NMe3 adsorbed on amorphous HfO2 with 6.7 OH per nm² (coverage 0.84 × 10¹⁴ cm⁻², molecular state) was studied in r2SCAN+rVV10 (remark: one small patch, and a learned potential made the glass), where its shortest N(adsorbate)-Hf(surface) bond length equals 2.56 angstrom and its largest Δd(C-N) on adsorption equals 0.025 angstrom.